Computed values

According to HSEsol, Au3RuLa4 [Pmm2] has a density of states within about 0.2 eV of the Fermi level of 0.565 states/eV per atom. At the TASK level, Au3Ag3O4 [R-3m] (uniaxial strain ε = +2.4% along [0001]) shows a density of states within about 0.2 eV of the Fermi level of 0.707 states/eV per atom. At the r²SCAN level, Co2UGe2 [I4/mmm] shows a density of states within about 0.2 eV of the Fermi level of 1.100 states/eV per atom, a spin polarisation near the Fermi level of 42.93 % and a largest spin moment on one atom of 2.245 μB. At the HSE level, Sn2Co4Mo3 [P-3m1] (strained +1.12% in shear between [1-100] and [0001]) shows a density of states within about 0.2 eV of the Fermi level of 0.379 states/eV per atom, a spin polarisation near the Fermi level of 32.40 %, a largest spin moment on one atom of 1.857 μB, an energy relative to the unstrained cell of 0.436 meV/atom and a shear stress of 0.858 GPa. At the optB88-vdW level, Ga2Ir2Mg [P4/mbm] shows a density of states within about 0.2 eV of the Fermi level of 0.259 states/eV per atom. At the optB88-vdW level, Pt4YCa3 [I4/mmm] shows a density of states within about 0.2 eV of the Fermi level of 0.309 states/eV per atom. At the GGA-PBEsol level, Bi2CdHf6 [P-62m] shows a density of states within about 0.2 eV of the Fermi level of 0.532 states/eV per atom, a shear modulus (Hill average) of 47.05 GPa, a Young's modulus (Hill average) of 124.3 GPa, an elastic constant C11 of 183.4 GPa, an elastic constant C12 of 96.38 GPa and an elastic constant C13 of 88.76 GPa. According to r²SCAN+rVV10, VHf2S2Se4 [P-3m1] (uniaxial strain ε = -0.8% along [0001]) has a density of states within about 0.2 eV of the Fermi level of 0.244 states/eV per atom, a spin polarisation near the Fermi level of 76.72 %, a largest spin moment on one atom of 1.433 μB, an energy relative to the unstrained cell of 0.178 meV/atom and a uniaxial stress, positive in tension of -0.287 GPa. According to r²SCAN, Al5NiCoRu3 [P4mm] (at 4 gigapascals) has a density of states within about 0.2 eV of the Fermi level of 0.500 states/eV per atom. According to PBEsol+SOC, CuBaO2 [P4/nmm] has a density of states within about 0.2 eV of the Fermi level of 0.614 states/eV per atom, a largest spin moment on one atom of 0.140 μB and a largest orbital moment on one atom, in size of 0.015 μB. At the rev-vdW-DF2 level, Hf3SSe3Te2 [P3m1] shows a density of states within about 0.2 eV of the Fermi level of 0.245 states/eV per atom. According to SCAN+rVV10, BaSb [C2/m] has a density of states within about 0.2 eV of the Fermi level of 0.160 states/eV per atom, a mean Fermi velocity of 2.585 10⁵ m/s and an energy relative to the P-62m structure of 43.68 meV/atom. At the vdW-DF-cx level, BAl3N2As2 [Cmm2] shows a density of states within about 0.2 eV of the Fermi level of 0.239 states/eV per atom. According to GGA-PBEsol, δ-Al3Pd2 (+2% [1-100] uniaxial strain, lateral dimensions fixed) has a density of states within about 0.2 eV of the Fermi level of 0.236 states/eV per atom, an energy relative to the unstrained cell of 4.255 meV/atom and a uniaxial stress, positive in tension of 4.260 GPa. According to HSE03, WC-type WN has a density of states within about 0.2 eV of the Fermi level of 0.452 states/eV per atom and a mean Fermi velocity of 8.034 10⁵ m/s. According to r²SCAN, SnNb [I4/mmm] (uniaxial strain ε = -0.8% along [001]) has a density of states within about 0.2 eV of the Fermi level of 0.646 states/eV per atom, a mean Fermi velocity of 3.544 10⁵ m/s, an energy relative to the unstrained cell of 0.878 meV/atom and a uniaxial stress, positive in tension of -1.447 GPa. According to WC, NiAg2 [P-3m1] has a density of states within about 0.2 eV of the Fermi level of 0.694 states/eV per atom and a mean Fermi velocity of 4.396 10⁵ m/s. According to HSEsol, HfIr2Sc [Fm-3m] has a density of states within about 0.2 eV of the Fermi level of 0.534 states/eV per atom and a mean Fermi velocity of 7.716 10⁵ m/s. According to rev-vdW-DF2, Pd2PtCoSi5 [P3m1] has a density of states within about 0.2 eV of the Fermi level of 0.379 states/eV per atom. At the r²SCAN level, ZnNi4Pt [Cmmm] (moments aligned ferromagnetically) shows a density of states within about 0.2 eV of the Fermi level of 0.940 states/eV per atom, a spin polarisation near the Fermi level of -61.69 % and a largest spin moment on one atom of 0.645 μB. At the GGA-PBEsol level, Mo2VTiO6 [R3] (uniaxial strain ε = -1% along [0001]) (remark: doubtful) shows a density of states within about 0.2 eV of the Fermi level of 0.503 states/eV per atom, a spin polarisation near the Fermi level of -42.39 %, a largest spin moment on one atom of 1.087 μB, an energy relative to the unstrained cell of 0.642 meV/atom and a uniaxial stress, positive in tension of -2.124 GPa. According to GFN1-xTB (tight binding), Pt2NbS4Se2 [C2/m] (at 3 gigapascals) has a density of states within about 0.2 eV of the Fermi level of 0.739 states/eV per atom. At the MS2 level, SnZnS [P3m1] shows a density of states within about 0.2 eV of the Fermi level of 0.332 states/eV per atom and a mean Fermi velocity of 8.528 10⁵ m/s. According to GGA-PBEsol, BiNiRhSrSb [P4/nmm] has a density of states within about 0.2 eV of the Fermi level of 0.708 states/eV per atom.